Task: estimate the r²SCAN with HSE06 band edges result for Li on Zn's site in Y2ZnS4 (space group Pnma) (in the growth that favours it most) (remark: further charges may be stable).
Answer: defect formation energy at mid-gap -0.02 eV